Calculated properties

WMoAl2 (space group Pm) by DFT (r2SCAN) → E_form -0.11 eV per atom
HfCdZn4 (space group P4/mmm) by PET-MAD-S 1.6 (machine-learned potential) → elastic constant C44 37.77 GPa, Poisson's ratio (Voigt–Reuss–Hill average) 0.361, isotropic aggregate VP 3.592 km s⁻¹, aggregate shear-wave velocity VS 1.677 km s⁻¹, Debye temperature derived from elastic moduli 221.2 K